{"compound": "WC", "space_group": "P-6m2", "system": "N_i diffusion, at the rate-limiting saddle point for three-dimensional migration, N adjacent to 1 C and 1 W, while at equilibrium N replaces one C and pushes it off its site", "method": "r2SCAN", "closest N-C contact [Å]": 1.42, "closest N-W contact [Å]": 1.84, "N offset from the nearest ideal C position [Å]": 1.32, "N jump distance [Å]": 1.34}